Calculated properties

orthorhombic InTe2Y3 (Immm); r2SCAN+rVV10; total magnetic moment per atom 0.00 μB per atom